Computed values

Ti8Fe6IrRh (I4/mmm)
functional: OFR2
net magnetic moment: 0.10 μB/atom

Co₄NiSi₅ (P4/m)
functional: PBEsol+SOC
net magnetic moment: 0.05 μB/atom